Simulation summary

r²SCAN run on Mo2O3(PO4)2 in No. 42 finished: magnetic moment = 0.00 μB/atom
r²SCAN+rVV10 run on Te3Se4 in No. 15 finished: magnetic moment = 0.00 μB/atom
r²SCAN run on Cs2Au5In8 in No. 166 finished: magnetic moment = 0.00 μB/atom
r²SCAN+rVV10 run on CsTl3Mn2Sn2Te8 in No. 16 finished: magnetic moment = 0.00 μB/atom
r²SCAN+rVV10 run on Li2GeAs2 in No. 43 finished: magnetic moment = 0.00 μB/atom
r²SCAN run on AlTi6N4 in P63/mmc (remark: the magnetic order is undecided) finished: magnetic moment = 0.05 μB/atom
r²SCAN run on CdGa4ON4 in No. 36 finished: magnetic moment = 0.00 μB/atom
r²SCAN run on Mg4Ta3Au5 in No. 123 finished: magnetic moment = 0.00 μB/atom
r²SCAN run on TaNiGa in No. 63 finished: magnetic moment = 0.21 μB/atom
r²SCAN run on Pd2ZrS4 in No. 88 finished: magnetic moment = 0.00 μB/atom
HSE06+D3 run on BaSe2 in Cmce finished: magnetic moment = 0.00 μB/atom
rev-vdW-DF2 run on Na2N in No. 129 finished: magnetic moment = 0.00 μB/atom